Simulation summary

According to rev-vdW-DF2, a substitutional P atom in the topmost atomic layer of the stepped Rh(211) surface has a height of P above the clean surface's top atoms of -0.27 Å, a displacement of P from the lattice site of 0.28 Å, a distance from P to the nearest Rh of 2.39 Å, a Bader charge of P of -0.06 e and a largest displacement of a host atom of 0.06 Å. According to rev-vdW-DF2, substitutional P on one Si site 0.6 Å below the Si-terminated C54-TiSi2(111) surface (axes a < b < c) (remark: the clean surface is partly reconstructed) has a height of P above the clean surface's top atoms of -0.52 Å, a displacement of P from the lattice site of 0.14 Å, a distance from P to the nearest Si of 2.38 Å, a distance from P to the nearest Ti of 2.41 Å, a Bader charge of P of -1.13 e and a largest displacement of a host atom of 0.16 Å. At the rev-vdW-DF2 level, P substituting for one Mo atom at a depth of 5.0 Å in Si-terminated tetragonal MoSi2(112) shows a height of P above the clean surface's top atoms of -4.85 Å, a displacement of P from the lattice site of 0.71 Å, a distance from P to the nearest Si of 2.26 Å, a distance from P to the nearest Mo of 2.74 Å, a Bader charge of P of -0.90 e and a largest displacement of a host atom of 0.34 Å. At the rev-vdW-DF2 level, Ni-terminated δ-Ni2Si(100) with P substituted for one Si atom 0.6 Å below the surface (axes b < a < c) shows a height of P above the clean surface's top atoms of -0.08 Å, a displacement of P from the lattice site of 0.56 Å, a distance from P to the nearest Ni of 2.18 Å, a Bader charge of P of -0.25 e and a largest displacement of a host atom of 0.23 Å. According to rev-vdW-DF2, P in place of one Mo atom 2.3 Å below the stepped Mo(321) surface has a height of P above the clean surface's top atoms of -2.62 Å, a displacement of P from the lattice site of 0.29 Å, a distance from P to the nearest Mo of 2.37 Å, a Bader charge of P of -0.79 e and a largest displacement of a host atom of 0.41 Å. According to rev-vdW-DF2, P_Ru in Ru(10-10) (site depth 4.6 Å) has a height of P above the clean surface's top atoms of -4.65 Å, a displacement of P from the lattice site of 0.06 Å, a distance from P to the nearest Ru of 2.60 Å, a Bader charge of P of -0.27 e and a largest displacement of a host atom of 0.04 Å. At the rev-vdW-DF2 level, P in place of one Ta atom 1.2 Å below the Si-terminated TaSi2(10-12) surface (P relaxes off the site) (remark: metastable, as the impurity lies lower away from the site) shows a height of P above the clean surface's top atoms of -0.20 Å, a displacement of P from the lattice site of 1.65 Å, a distance from P to the nearest Si of 2.26 Å, a distance from P to the nearest Ta of 2.58 Å, a Bader charge of P of -0.80 e and a largest displacement of a host atom of 0.90 Å. At the rev-vdW-DF2 level, P in place of one Mo atom 2.4 Å below the Si-terminated Mo3Si(110) surface shows a height of P above the clean surface's top atoms of -2.73 Å, a displacement of P from the lattice site of 0.46 Å, a distance from P to the nearest Mo of 2.35 Å, a distance from P to the nearest Si of 2.39 Å, a Bader charge of P of -0.83 e and a largest displacement of a host atom of 0.38 Å.